First-principles data

[TM] IrFe3 (P4/mmm, #123), under biaxial strain of +3.6% in the (001) plane, other dimensions fixed: density of states within about 0.2 eV of the Fermi energy = 0.556 states/eV per atom, electron spin polarization in an energy window around E_F = -17.52 %, largest atomic spin magnetic moment = 2.867 Bohr magnetons, strain energy = 45.15 meV atom⁻¹, half-trace of the in-plane stress tensor (compression negative) = 15.21 GPa
[mBEEF] Y2Sb2Te3 (R-3m, #166): density of states within about 0.2 eV of the Fermi energy = 0.973 states/eV per atom
[GGA-PBEsol] InLi8 (I4/mmm, #139), keeping the Li8Ag lattice (remark: doubtful: the k-mesh, or the interpolation on it, may be too coarse): density of states within about 0.2 eV of the Fermi energy = 0.394 states/eV per atom
[r2SCAN meta-GGA] MoCr4Hf2Ta (Pmmm, #47): density of states within about 0.2 eV of the Fermi energy = 1.067 states/eV per atom
[r2SCAN meta-GGA] CoCr (P-6m2, #187): density of states within about 0.2 eV of the Fermi energy = 1.208 states/eV per atom, mean Fermi speed = 3.105 10⁵ m/s, relative total energy (P4/mmm phase taken as zero) = 101.5 meV atom⁻¹
[HSE06 hybrid DFT] WMoCo2 (P4/mmm): density of states within about 0.2 eV of the Fermi energy = 0.318 states/eV per atom, mean Fermi speed = 10.14 10⁵ m/s
[HSE06 hybrid DFT] Ni2TaIn (P4/mmm, #123), keeping the AlTaNi2 lattice: density of states within about 0.2 eV of the Fermi energy = 0.570 states/eV per atom, mean Fermi speed = 5.759 10⁵ m/s, stiffness matrix element C11 = 247.4 GPa, stiffness matrix element C12 = 316.6 GPa, stiffness matrix element C13 = 292.6 GPa, stiffness matrix element C33 = 340.3 GPa
[r2SCAN meta-GGA] CrFe3Te4 (P-43m), -3% biaxial strain in the (001) plane: density of states within about 0.2 eV of the Fermi energy = 0.850 states/eV per atom, electron spin polarization in an energy window around E_F = -2.63 %, largest atomic spin magnetic moment = 2.749 Bohr magnetons
[HSE06 hybrid DFT] W5Ta4 (I4/mmm, #139): density of states within about 0.2 eV of the Fermi energy = 0.532 states/eV per atom
[r2SCAN meta-GGA] PtVSr2O6 (Fm-3m, #225) (remark: doubtful): density of states within about 0.2 eV of the Fermi energy = 0.450 states/eV per atom
[OFR2] Ni2Pt5Fe2Si (P4/mmm, #123): density of states within about 0.2 eV of the Fermi energy = 0.924 states/eV per atom, electron spin polarization in an energy window around E_F = -50.79 %, largest atomic spin magnetic moment = 3.002 Bohr magnetons
[r2SCAN meta-GGA] ZnCa3O (Pm-3m, #221): density of states within about 0.2 eV of the Fermi energy = 0.555 states/eV per atom
[optB88-vdW] CrTiP (P-62m, #189), under biaxial strain of +0.8% in the (0001) plane: density of states within about 0.2 eV of the Fermi energy = 0.551 states/eV per atom
[HSE06 hybrid DFT] TeSe (P63/mmc, #194): density of states within about 0.2 eV of the Fermi energy = 0.558 states/eV per atom, mean Fermi speed = 8.763 10⁵ m/s
[DFT-LDA] Co2LiSi (Fm-3m, #225): density of states within about 0.2 eV of the Fermi energy = 0.606 states/eV per atom, mean Fermi speed = 3.711 10⁵ m/s
[LAK] Al4Ru5Ti (P4/mmm, #123): density of states within about 0.2 eV of the Fermi energy = 0.678 states/eV per atom
[GGA-PBEsol] Ni2PtCoSi5 (Imm2, #44): density of states within about 0.2 eV of the Fermi energy = 0.392 states/eV per atom
[DFT-LDA] Zr3SeTe5 (P3m1): density of states within about 0.2 eV of the Fermi energy = 0.319 states/eV per atom
[GGA-PBEsol] AlMn3Nb2 (P4/mmm, #123): density of states within about 0.2 eV of the Fermi energy = 1.012 states/eV per atom, electron spin polarization in an energy window around E_F = -74.68 %, largest atomic spin magnetic moment = 0.797 Bohr magnetons
[GGA-PBEsol] Zn4HgAs3 (R-3m, #166): density of states within about 0.2 eV of the Fermi energy = 0.271 states/eV per atom
[WC] TiPd2Ag4 (C2/m), at 5 GPa: density of states within about 0.2 eV of the Fermi energy = 0.470 states/eV per atom
[rev-vdW-DF2] Ag3AuBa2Ge4 (P-4m2, #115), under an applied pressure of 6 GPa: density of states within about 0.2 eV of the Fermi energy = 0.475 states/eV per atom
[GGA-PBEsol] MoPbF6 (Fm-3m, #225): density of states within about 0.2 eV of the Fermi energy = 1.002 states/eV per atom, electron spin polarization in an energy window around E_F = 100 %, largest atomic spin magnetic moment = 1.675 Bohr magnetons, relative total energy (R-3m phase taken as zero) = -24.06 meV atom⁻¹
[WC] Zr3Ir2Cu (Cmmm), -4.5% uniaxial strain along [001]: density of states within about 0.2 eV of the Fermi energy = 0.747 states/eV per atom
[r2SCAN+rVV10] TiTaSnS6 (Cm): density of states within about 0.2 eV of the Fermi energy = 0.276 states/eV per atom
[GGA-PBEsol] Hg4AgAl3 (P4/mmm): density of states within about 0.2 eV of the Fermi energy = 0.361 states/eV per atom
[TPSS] V5S4 (I4/m, #87): density of states within about 0.2 eV of the Fermi energy = 0.642 states/eV per atom
[GGA-PBEsol] Fe3V (I4/mmm, #139) (remark: doubtful): density of states within about 0.2 eV of the Fermi energy = 0.837 states/eV per atom, mean Fermi speed = 3.442 10⁵ m/s, electron spin polarization in an energy window around E_F = -44.07 %, largest atomic spin magnetic moment = 2.163 Bohr magnetons
[TPSS] Pd5Co (Cmmm, #65), under an applied pressure of 7.5 GPa (remark: doubtful: the cells may be in different spin or electronic states, so their differences needn't come from the stated change): density of states within about 0.2 eV of the Fermi energy = 1.119 states/eV per atom, electron spin polarization in an energy window around E_F = -43.09 %, largest atomic spin magnetic moment = 2.111 Bohr magnetons
[r2SCAN meta-GGA] NaSnBi (P63mc), on the lattice of NaSnSb: density of states within about 0.2 eV of the Fermi energy = 0.057 states/eV per atom
[r2SCAN meta-GGA] WRu2VN4 (P3m1, #156): density of states within about 0.2 eV of the Fermi energy = 0.683 states/eV per atom
[vdW-DF-C09] L12 Pt3V: density of states within about 0.2 eV of the Fermi energy = 1.079 states/eV per atom, mean Fermi speed = 2.494 10⁵ m/s, electron spin polarization in an energy window around E_F = 74.44 %, arithmetic mean of the Voigt and Reuss shear moduli = 124.9 GPa, E_Hill = 327.2 GPa, stiffness matrix element C11 = 395.9 GPa